Calculated properties

NiHg4 (Im-3m, No. 229) by r²SCAN => lattice parameter along the a axis 6.098 Å, crystal density 12.61 g/cc, avg. NN distance rNN 2.641 Å, minimum first-shell distance around Ni 2.641 Å, distance from Ni to its farthest first-shell neighbor 2.641 Å [lab value: a = 6.01 Å (cI10)]
Ta2NbN3 (Imm2), -0.75% uniaxial strain along [010] by GGA-PBEsol => lattice parameter along the a axis 2.933 Å, unit cell dimension b 17.08 Å, length of lattice vector c 5.079 Å, crystal density 12.97 g/cc, avg. NN distance rNN 2.208 Å, minimum first-shell distance around N 2.201 Å
Sn3PbGe4Si4 (Cm, No. 8), ε_[010] = -0.5%, uniaxial by r²SCAN => lattice parameter along the a axis 13.83 Å, unit cell dimension b 4.159 Å, length of lattice vector c 11.92 Å, crystal density 5.182 g/cc, avg. NN distance rNN 2.472 Å, minimum first-shell distance around Ge 2.384 Å
YScN2 (C2/m) by GGA-PBEsol => lattice parameter along the a axis 10.95 Å, unit cell dimension b 3.305 Å, length of lattice vector c 5.740 Å, crystal density 5.256 g/cc, avg. NN distance rNN 2.285 Å, β (conventional cell) 100.1 deg
Li2Fe2PAs (P4mm), +2% biaxial strain in the (110) plane by GGA-PBEsol => lattice parameter along the a axis 3.730 Å, length of lattice vector c 6.106 Å, crystal density 4.527 g/cc, avg. NN distance rNN 2.392 Å, minimum first-shell distance around Li 2.710 Å, distance from Li to its farthest first-shell neighbor 2.844 Å
ordered Ta0.5Nb0.5Co2 (R-3m, No. 166) by GGA-PBEsol => lattice parameter along the a axis 4.692 Å, length of lattice vector c 22.99 Å, crystal density 11.58 g/cc, avg. NN distance rNN 2.479 Å, minimum first-shell distance around Ta 2.747 Å, distance from Ta to its farthest first-shell neighbor 2.885 Å
LaOH (Fddd, No. 70), external pressure of 9 GPa by GGA-PBE => lattice parameter along the a axis 7.449 Å, unit cell dimension b 9.113 Å, length of lattice vector c 11.33 Å, crystal density 5.386 g/cc, avg. NN distance rNN 2.319 Å
Cd4As2S (P3m1), -3% biaxial strain in the (0001) plane by GGA-PBEsol => lattice parameter along the a axis 4.319 Å, length of lattice vector c 11.86 Å, crystal density 5.474 g/cc, avg. NN distance rNN 2.496 Å, minimum first-shell distance around As 2.464 Å, distance from As to its farthest first-shell neighbor 2.891 Å
TiV3O8 (Cmmm, No. 65) by GGA-PBE => lattice parameter along the a axis 6.494 Å, unit cell dimension b 6.527 Å, length of lattice vector c 5.758 Å, crystal density 4.473 g/cc, avg. NN distance rNN 1.923 Å
SiO2 (Fddd) by GGA-PBEsol => lattice parameter along the a axis 4.738 Å, unit cell dimension b 9.484 Å, length of lattice vector c 14.80 Å, crystal density 2.400 g/cc, avg. NN distance rNN 1.616 Å, minimum first-shell distance around O 1.611 Å [lab value: SiO2 (amorphous, fused quartz glass): density 2.2 g/cm³ (293 K)]
MgMn5S3Se3 (P3m1, No. 156) by GGA-PBE => lattice parameter along the a axis 4.112 Å, length of lattice vector c 19.93 Å, crystal density 3.595 g/cc, avg. NN distance rNN 2.481 Å, minimum first-shell distance around Mn 2.411 Å, distance from Mn to its farthest first-shell neighbor 2.582 Å
AuCu9Ga2 (P3m1, No. 156), under biaxial strain of -0.8% in the (0001) plane by GGA-PBE => lattice parameter along the a axis 2.707 Å, length of lattice vector c 25.32 Å, crystal density 9.386 g/cc, avg. NN distance rNN 2.592 Å, minimum first-shell distance around Au 2.707 Å, distance from Au to its farthest first-shell neighbor 2.802 Å